First-principles data

Calculations on Ba at the Hf position next to S at the O position in monoclinic HfO2 in P2_1/c, No. 14 (charge -1, spin 1/2, on the O site with 3 Hf at a mean 2.08 Å, about C1 symmetry, nucleus: S with 2 O at 2.31 to 2.54 Å, 3 Hf at 2.45 to 2.71 Å and 1 Ba at 2.97 Å, part of the defect and with the most spin) with r²SCAN on HSE06 geometries (remark: this charge is never the stable one) yield a quadrupole coupling eQVzz/h of ³³S of -28.2 MHz and a net spin on the atom (in its Voronoi cell) of 0.550 electrons.